Simulation summary

Task: estimate the PBEsol result for TiRu4Al3 intermetallic [Fmmm] (remark: doubtful: it relaxed to a cell whose proportions differ from the given one's by over 8%).
Answer: atomic volume 13.5 Å3/atom

Q: What does PBEsol give for Li2SnGeSe4 [I-42m] (remark: without LO-TO splitting)?
A: The highest phonon wavenumber at q = 0 (without LO–TO splitting) is 381 cm⁻¹.

Task: estimate the mBEEF result for indium aluminum arsenide (In6AlAs7) [R3m] (remark: doubtful: it includes the strain energy of another functional's geometry).
Answer: E_f -0.37 eV/atom

Task: estimate the r2SCAN result for CrPd2Ni intermetallic [I-4m2] (remark: doubtful).
Answer: atomic volume 13.7 Å3/atom

Q: What does PBEsol+DMFT give for YMn3Ni2 intermetallic [P6/mmm] (remark: not the ground state)?
A: The calculated energy band gap is 0.00 eV.

Q: What does MACE-MPA-0 (machine-learned potential) give for NbRh7 intermetallic [Fm-3m]?
A: The K0 is 276 GPa.

Task: estimate the r2SCAN result for sodium silver gold selenide (Na2AgAuSe2) [P-6m2].
Answer: average DOS within approximately ±0.2 eV of the Fermi level 0.032 states/eV per atom, elastic constant C11 83.12 GPa, elastic constant C12 93.01 GPa, elastic constant C13 15.72 GPa, elastic constant C33 31.21 GPa and elastic constant C44 8.78 GPa

Task: estimate the r²SCAN+rVV10 result for SiGe3N4O2 [P1] (+3% biaxial strain in the (001) plane).
Answer: harmonic mean of the directional hole effective masses 4.704 m_0